First-principles data

[GGA-PBEsol] TaMo7 (space group P4/mmm) (remark: without LO-TO splitting): highest optical phonon frequency at Γ = 266 1/cm